Q: What does RPBE give for the (010) surface of FeB-type TiSi (7.2 Å film)?
A: The density of states within about 0.2 eV of the Fermi energy is 0.647 states/eV per atom.

Q: What does PET-MAD-S 1.6+D3(BJ) (machine-learned potential) give for GeHfSiN4 (space group P2_1/m)?
A: The heat of formation is -1.0 eV per atom.

Q: What does DFT (PBEsol) give for Fe substituting for V in Ti2VN3 (space group I4/mmm) (1 in 5)?
A: The density of states within about 0.4 eV of the Fermi energy is 0.496 states/eV per atom, the spin polarization P close to the Fermi level is -6.62 %, the total magnetization of the cell is 3.309 μ_B and the highest spin magnetic moment among all atomic sites is 2.734 μ_B.

In experiments on HfO2 (phase not stated), the electron affinity is 2.7 eV.
Task: estimate the DFT (PBEsol) result for the (100) surface of t-HfO2 (5.3 Å film).
Answer: electron affinity (EA) 2.1 eV

Task: estimate the DFT (PBEsol) result for CuInSTe (space group R3m).
Answer: volume 25 Å³ per atom

Q: What does PET-OMat-S (machine-learned potential) give for the (111) surface of TiAg3 (space group Pm-3m) (7.1 Å film)?
A: The surface energy is 0.9 J/m2.

Task: estimate the DFT (r2SCAN) result for a nanosheet of ordered AlSe0.5S0.5 (space group P-3m1) (2 layers).
Answer: ionization energy 6.0 eV

Task: estimate the DFT (PBEsol) result for a tantalum dopant on a zirconium site in ZrCuSiAs (space group P4/nmm) (1 in 8).
Answer: lattice constant a 3.622 Å, unit-cell parameter c 9.525 Å, average bond length at the dopant site (8 nearest neighbors) 2.707 Å and ΔV_atom/V_atom -0.807 %

Q: What does PET-OMAD-S (machine-learned potential) give for a neutral native sulfur interstitial in Pb3Sn2S5 (space group C2/m) (30-atom cell, from the pure elements) (remark: doubtful)?
A: The defect formation enthalpy ΔH_f is 1.3 eV.

Q: What does DFT-LDA give for the (010) surface of CdZn2SSe2 (space group Cm) (8.1 Å film)?
A: The ionization energy is 6.1 eV.

Task: estimate the DFT (PBEsol) result for the (110) surface of IrNiSi2 (space group Pmm2) (8.9 Å film).
Answer: WF 5.0 eV

Task: estimate the DFT (PBE) result for the (110) surface of WGeSi (space group I4mm) (9.3 Å film).
Answer: surface energy 1.9 J/m2